We ran rev-vdW-DF2//PBE0-D3(BJ) on the gas-phase reaction SiF(CH3)3 → Si(CH2)(CH3)2 + HF (remark: not checked against measurements) and found that its reaction enthalpy at 298 K is 347.1 kJ/mol.